| formula | symmetry | method | result |
|---|---|---|---|
| BaAgZnIn₂ | No. 44 | r²SCAN | electron occupation of the 5p subshell per barium atom 6.0; normalized first moment of the occupied Ba 5p projected density of states about EF -13.79 eV; electron occupation of the 4d subshell per silver atom 9.8; normalized first moment of the occupied Ag 4d projected density of states about EF -4.81 eV; electron occupation of the 3d subshell per zinc atom 10; normalized first moment of the occupied Zn 3d projected density of states about EF -7.40 eV |
| Y6CoIn2 | Imm2 | r²SCAN | electron occupation of the 5p subshell per indium atom 2.6; normalized first moment of the occupied In 5p projected density of states about EF -1.58 eV |
| Y₃Cu₂Ge₃ | No. 63 | r²SCAN | electron occupation of the 4d subshell per yttrium atom 2.1; normalized first moment of the occupied Y 4d projected density of states about EF -2.43 eV; electron occupation of the 3d subshell per copper atom 9.7; normalized first moment of the occupied Cu 3d projected density of states about EF -3.56 eV; electron occupation of the 4s subshell per germanium atom 1.4; normalized first moment of the occupied Ge 4s projected density of states about EF -8.96 eV |
| Mg₁₂In₅Bi₂ | No. 12 | r²SCAN | electron occupation of the 6p subshell per bismuth atom 4.4; normalized first moment of the occupied Bi 6p projected density of states about EF -2.79 eV |
| Sc₄SbTeSe₂ | No. 10 | r²SCAN | electron occupation of the 5s subshell per tellurium atom 1.7; normalized first moment of the occupied Te 5s projected density of states about EF -12.65 eV; electron occupation of the 5p subshell per tellurium atom 4.7; normalized first moment of the occupied Te 5p projected density of states about EF -4.21 eV; electron occupation of the 4p subshell per selenium atom 4.7; normalized first moment of the occupied Se 4p projected density of states about EF -5.27 eV |
| ScAu₂Ga | No. 194 | r²SCAN | electron occupation of the 4p subshell per gallium atom 2.7; normalized first moment of the occupied Ga 4p projected density of states about EF -3.62 eV |
| C₂₄H₂₄N₁₀O₈Zn | No. 2 | r2SCAN+rVV10 | electron occupation of the 2p subshell per nitrogen atom 3.1; occupied N 2p band center relative to the valence band maximum -4.36 eV; electron occupation of the 1s subshell per hydrogen atom 0.7; occupied H 1s band center relative to the valence band maximum -6.02 eV |
| La₅Pd₂Al | No. 140 | r²SCAN | electron occupation of the 5d subshell per lanthanum atom 2.2; normalized first moment of the occupied La 5d projected density of states about EF -1.56 eV; electron occupation of the 4f subshell per lanthanum atom 0.1; normalized first moment of the occupied La 4f projected density of states about EF -1.44 eV; electron occupation of the 4d subshell per palladium atom 9.2; normalized first moment of the occupied Pd 4d projected density of states about EF -3.49 eV |
| Ba₃Ge₂As₄ | No. 15 | r2SCAN+rVV10 | electron occupation of the 5p subshell per barium atom 6.0; occupied Ba 5p band center relative to the valence band maximum -13.02 eV; electron occupation of the 4s subshell per germanium atom 1.4; occupied Ge 4s band center relative to the valence band maximum -8.69 eV; electron occupation of the 4p subshell per germanium atom 2.5; electron occupation of the 4s subshell per arsenic atom 1.7 |
| CaZn | No. 62 | r²SCAN | electron occupation of the 3d subshell per zinc atom 10; normalized first moment of the occupied Zn 3d projected density of states about EF -7.35 eV |
| RbI₂ | No. 139 | r2SCAN+rVV10 | electron occupation of the 4p subshell per rubidium atom 6.0; occupied Rb 4p band center relative to the valence band maximum -10.14 eV; electron occupation of the 5p subshell per iodine atom 5.4; occupied I 5p band center relative to the valence band maximum -1.42 eV |
| Zr₄Ta₂Al₃C₃ | No. 15 | r²SCAN | electron occupation of the 4d subshell per zirconium atom 3.0; normalized first moment of the occupied Zr 4d projected density of states about EF -2.57 eV; electron occupation of the 5d subshell per tantalum atom 3.8; normalized first moment of the occupied Ta 5d projected density of states about EF -2.90 eV; electron occupation of the 3p subshell per aluminum atom 2.3; normalized first moment of the occupied Al 3p projected density of states about EF -2.48 eV |
| Pb2TeO5 | C2/c | r²SCAN | electron occupation of the 6s subshell per lead atom 1.8; occupied Pb 6s band center relative to the valence band maximum -5.38 eV; electron occupation of the 6p subshell per lead atom 0.9; occupied Pb 6p band center relative to the valence band maximum -3.21 eV; electron occupation of the 5s subshell per tellurium atom 0.7; occupied Te 5s band center relative to the valence band maximum -9.87 eV |
| Mg₂Co₂Al | No. 71 | r²SCAN | electron occupation of the 3d subshell per cobalt atom 8.0; normalized first moment of the occupied Co 3d projected density of states about EF -1.88 eV; electron occupation of the 3p subshell per aluminum atom 2.9; normalized first moment of the occupied Al 3p projected density of states about EF -3.21 eV |
| LiLa2WO6 | P21/c | r2SCAN+U | electron occupation of the 5d subshell per lanthanum atom 1.1; occupied La 5d band center relative to the valence band maximum -4.74 eV; electron occupation of the 4f subshell per lanthanum atom 0.2; occupied La 4f band center relative to the valence band maximum -3.68 eV; electron occupation of the 5d subshell per tungsten atom 3.2; occupied W 5d band center relative to the valence band maximum -5.38 eV |
| Ta2Se3S | P-6m2 | r2SCAN+rVV10 | electron occupation of the 5d subshell per tantalum atom 3.8; electron occupation of the 4p subshell per selenium atom 4.3; normalized first moment of the occupied Se 4p projected density of states about EF -3.13 eV; electron occupation of the 3p subshell per sulfur atom 4.5; normalized first moment of the occupied S 3p projected density of states about EF -3.43 eV |
| YCuTe₂ | No. 113 | r2SCAN+rVV10 | electron occupation of the 4d subshell per yttrium atom 1.9; electron occupation of the 3d subshell per copper atom 9.9; occupied Cu 3d band center relative to the valence band maximum -1.85 eV; electron occupation of the 5s subshell per tellurium atom 1.7; occupied Te 5s band center relative to the valence band maximum -11.13 eV; electron occupation of the 5p subshell per tellurium atom 4.7 |
| Y₃RuGa₃ | No. 12 | r²SCAN | electron occupation of the 4p subshell per gallium atom 2.4; normalized first moment of the occupied Ga 4p projected density of states about EF -2.01 eV |
| Ho3Pt2Ga9 | Immm | r²SCAN | electron occupation of the 5d subshell per holmium atom 2.2; normalized first moment of the occupied Ho 5d projected density of states about EF -2.74 eV; electron occupation of the 5d subshell per platinum atom 8.9; normalized first moment of the occupied Pt 5d projected density of states about EF -3.98 eV; electron occupation of the 4s subshell per gallium atom 1.0; normalized first moment of the occupied Ga 4s projected density of states about EF -7.13 eV |
| C₈H₁₀Mn₃N₈O₁₀ | No. 14 | r2SCAN+rVV10 | electron occupation of the 2p subshell per nitrogen atom 3.4; occupied N 2p band center relative to the valence band maximum -5.86 eV; electron occupation of the 1s subshell per hydrogen atom 0.4; occupied H 1s band center relative to the valence band maximum -8.36 eV |
| Sc2NbCo5B2 | P4/mbm | r²SCAN | electron occupation of the 2p subshell per boron atom 2.7; normalized first moment of the occupied B 2p projected density of states about EF -4.08 eV |
| HfMoGa₆ | No. 123 | r²SCAN | electron occupation of the 5d subshell per hafnium atom 3.5; normalized first moment of the occupied Hf 5d projected density of states about EF -2.79 eV; electron occupation of the 4d subshell per molybdenum atom 5.5; normalized first moment of the occupied Mo 4d projected density of states about EF -2.64 eV; electron occupation of the 4s subshell per gallium atom 1.0; normalized first moment of the occupied Ga 4s projected density of states about EF -7.06 eV |
| Sc₂BiSb | No. 194 | r2SCAN+rVV10 | electron occupation of the 3d subshell per scandium atom 1.8; normalized first moment of the occupied Sc 3d projected density of states about EF -2.12 eV; electron occupation of the 6s subshell per bismuth atom 1.7; normalized first moment of the occupied Bi 6s projected density of states about EF -10.87 eV; electron occupation of the 6p subshell per bismuth atom 3.9; normalized first moment of the occupied Bi 6p projected density of states about EF -2.32 eV |
| Hf₃Zr₁₃ | No. 38 | r²SCAN | electron occupation of the 5d subshell per hafnium atom 3.0; normalized first moment of the occupied Hf 5d projected density of states about EF -1.64 eV; electron occupation of the 4d subshell per zirconium atom 3.1; normalized first moment of the occupied Zr 4d projected density of states about EF -1.59 eV |